tetragonal SrTiO₃ (I4/mcm, #140), Al_Ti–Va_O complex, charge +2, spin 1/2, on the O site with 4 Sr and 2 Ti at a mean 2.49 Å, about C1 symmetry, nucleus: O with 2 Ti at 1.93 to 2.00 Å and 3 Sr at 2.60 to 2.81 Å, 2.89 Å from the atom with the most spin, mean of 2 alike | r²SCAN on HSE06 geometries (remark: some of the distortion may be the host's own; in a test radical the isotropic part was over 25% off the all-electron value) | ¹⁷O isotropic hyperfine coupling constant: -6.65 MHz | anisotropic ¹⁷O hyperfine coupling constant b (A∥ = a + 2b): -5.14 MHz
GaAs, As_Ga–B_Ga complex, charge 0, Cs symmetry, local vibrational mode: the 3rd highest of 3 | DFT (r2SCAN) | Δω_harm (¹¹B→¹⁰B at defect B): 21.7 1/cm
CH₃C(CH₂)CH₂ on Al-terminated NiAl(100) | rev-vdW-DF2 (remark: this method missed its lab check) | ΔE_f [CH₄(g)/H₂(g) reference]: 1.84 eV
beta-Si₃N₄, Os_Si, charge +1, spin 1/2, about Cs symmetry, nucleus: Si with 4 N at 1.73 to 1.75 Å, 3.26 Å from the atom with the most spin, mean of 2 alike | hybrid DFT (HSE06) | atomic spin population (Voronoi partitioning): 0.008 electrons | integrated s spin density inside the atomic PAW sphere: 0.003 electrons | integrated p spin density inside the atomic PAW sphere: 0.005 electrons | integrated d spin density inside the atomic PAW sphere: 0.001 electrons
GaP, Be_Ga, charge -1, Td symmetry, local vibrational mode: the 2nd highest of 3, mostly of atoms other than the defect's Be, in a phonon gap | RPBE at r²SCAN's lattice (remark: its lab check passed, but had no case like this) | harmonic vibrational frequency (64-site supercell, single k-point): 321 1/cm
aqueous-phase scission of the tin–oxygen bond in Sn(OH)₃-OSn(OH)₃ (a molecular model for SnO₂) by the HF₂⁻ ion, with 2 extra explicit water molecules and 1 M etchant, route where the new group first attaches to the metal | ωB97M-V/C-PCM//B3LYP-D4 (remark: this method missed its lab check; includes the metal's uptake of water; the metal may hold too few waters; forms with a further bridge, which can be much lower, were left out) | complexation free energy at 25 °C (reactant complex minus separated reactants): -65.7 kJ mol⁻¹ | first transition-state free energy with respect to infinitely separated reactants (tin–fluorine bond formation and hydrogen transfer, 25 °C): -51.9 kJ mol⁻¹ | Gibbs free energy of the first intermediate (bond intact, new non-water ligand on the metal) relative to the separated reactants at 25 °C: -118.6 kJ mol⁻¹ | ΔG of TS2 vs. separated reactants (Sn–F formation, 25 °C): -99.4 kJ mol⁻¹ | second-intermediate free energy referenced to the free reactants (bond not yet broken, entering group other than water bonded to the metal, 25 °C): -165.4 kJ mol⁻¹ | Gibbs free energy of TS3 (Sn-O bond cleavage) relative to the separated reactants at 25 °C: -112.4 kJ mol⁻¹
ZnO, Ag_Zn–N_O complex, charge -1, spin 1/2, about C3v symmetry, nucleus: Ag with 1 N at 2.14 Å and 3 O at 2.25 to 2.26 Å, part of the defect, 2.14 Å from the atom with the most spin | hybrid DFT (HSE06) (remark: transition-metal guests' couplings missed their lab check; the orbital term is left out, and may be large) | principal value of A(¹⁰⁷Ag) closest to zero: -0.59 MHz | ¹⁰⁷Ag A-tensor principal component (second largest in magnitude): -0.59 MHz | ¹⁰⁷Ag HFC tensor eigenvalue with the largest absolute value: -79.2 MHz | core-polarization contribution to the ¹⁰⁷Ag Fermi-contact hyperfine term: 6.97 MHz
layered hexagonal GaN co-doped with 25 cat% Ca and 12.5 cat% Nb, held flat, relaxed lattice parameters and positions (zero stress), one Ga₃₀Ca₁₂Nb₆N₄₈ SQS, no configurational averaging | DFT (PBEsol) (remark: not checked against measurements) | a: 3.547 Å | unit-cell parameter c: 4.594 Å
near-interface V_O in a Hf₀.₅Zr₀.₅O₂/SiO₂/Si(001) heterostructure, 0.1 Å on the Hf₀.₅Zr₀.₅O₂ side of interface 2, the first interface of SiO₂ with Hf₀.₅Zr₀.₅O₂ | TASK (remark: one site in one model; shallow levels aren't counted; the defect moves or rebonds away from this site; includes a wider rearrangement of the stack; a lower state of another sort isn't counted; a lower structure may be missing) | energetically favored charge state with E_F at the VBM of silicon: 2 e | equilibrium charge state at E_F = E_C in Si: 0.00 e
bare Au(111), band of the antisymmetric C-H stretch of CH3 bonded to Si (6 modes per cell) at the reacting site after the step SiMe3(NMe2) → SiMe3* + NMe2*, 1.2 nm² cell | rev-vdW-DF2 (remark: not checked against measurements; the real surface's full reconstruction is left out; the product may have lower forms) | surface-normal component of the infrared intensity per cell: 12 km/mol
H interstitial in amorphous In-Si-O (In:Si = 14:1), sample #2, 152 atoms | HSE06 (relaxed in HSE06) (remark: a learned potential made the glass; not checked against measurements; the RPA puts such levels lower in energy) | +1/-1 charge-state transition level measured downward from the CBM (each charge at its preferred site, non-hydride configurations excluded at -1): -1.28 eV | E_C − ε(+1/-1) with each charge state at its lowest-energy site: -0.79 eV
m-HfO₂, C_O–Va_O complex, 4-fold Hf-coordinated O site (mean distance 2.20 Å) and 3-fold Hf-coordinated O site (mean distance 2.08 Å), total magnetic moment 0 μB for q = +2 and 1 μB for q = +1, metastable configuration for q = +2 | HSE06 + one-dimensional multiphonon theory (remark: one charge is never the lowest (negative U); a lower electronic state was found; the carrier changes its orbital on the way; one vibration describes it poorly; from an extrapolated curve; near or past the s-wave limit, so it only shows fast capture; such values missed their lab check badly, and real capture can be far faster) | σ_n(T = 300 K) for direct multiphonon capture of an electron at a defect of charge +2: 2.2e-13 cm² | σ_n(T = 150 K) for direct multiphonon capture of an electron at a defect of charge +2: 4.7e-13 cm² | σ_n(T = 450 K) for direct multiphonon capture of an electron at a defect of charge +2: 1.3e-13 cm² | electron capture coefficient C_n at 300 K by direct multiphonon capture, initial charge state +2: 2e-06 cm³/s | thermal activation energy of σ_n near 300 K, electron capture at q = +2: -0.03 eV